Simulation summary

Within PET-MAD-S 1.6 (machine-learned potential), ZrHf3Si4 (Pm) is found to have a lowest optical-branch frequency at the BZ center (negative for an imaginary mode) of 108.8 cm^-1.
SrSc2TiO6 (P4/mmm) was studied in MACE-MPA-0 (machine-learned potential), where its lowest optical-branch frequency at the BZ center (negative for an imaginary mode) equals -327.9 cm^-1.
orthorhombic Se4TaV (Cmmm) was studied in PET-OMat-S (machine-learned potential), where its lowest optical-branch frequency at the BZ center (negative for an imaginary mode) equals 18.09 cm^-1.
Within GFN1-xTB (tight binding), cubic ordered Al0.75In0.25P (P-43m) (-0.5% biaxial strain in the (001) plane) is found to have a lowest optical-branch frequency at the BZ center (negative for an imaginary mode) of 78.09 cm^-1.
tetragonal Hg2S2SeZn (I-4m2) was studied in Stillinger-Weber (force field), where its lowest optical-branch frequency at the BZ center (negative for an imaginary mode) equals 51.06 cm^-1.
Within PET-MAD-S 1.6 (machine-learned potential), a sheet of ZnIn2S4 (-2.4% biaxial strain in its plane) is found to have a lowest optical-branch frequency at the BZ center (negative for an imaginary mode) of 13.47 cm^-1.
LiZnPS4 (I-4) (at 1 GPa) was studied in PET-OMat-S (machine-learned potential), where its lowest optical-branch frequency at the BZ center (negative for an imaginary mode) equals 85.87 cm^-1.
Within PET-MAD-S 1.6 (machine-learned potential), trigonal ordered Sn0.25Ge0.75 (P3m1) (+1.5% shear strain between [1-100] and [11-20]) is found to have a lowest optical-branch frequency at the BZ center (negative for an imaginary mode) of 39.32 cm^-1.
Within rVV10+U, orthorhombic HfO6Pb2Ti (Pmm2) is found to have a lowest optical-branch frequency at the BZ center (negative for an imaginary mode) of 34.10 cm^-1.
Within revPBE+D3(BJ), CuPt-ordered In0.5Ga0.5P is found to have a lowest optical-branch frequency at the BZ center (negative for an imaginary mode) of 58.36 cm^-1.
Within DFT-LDA, trigonal ordered Cd0.5Hg0.5Te (P3m1) is found to have a lowest optical-branch frequency at the BZ center (negative for an imaginary mode) of 22.12 cm^-1.
cubic titanium hydride (-0.75% biaxial strain in the (110) plane) was studied in PET-OMat-S (machine-learned potential), where its lowest optical-branch frequency at the BZ center (negative for an imaginary mode) equals 1069 cm^-1.